Calculated properties

At the r²SCAN level, Sr2AgCdSnBi [P3m1] shows a formation enthalpy of -0.64 eV atom⁻¹.